When Er5NiS4 (space group I4/m) is calculated with DFT (r2SCAN), the energy of formation is -1.9 eV/atom.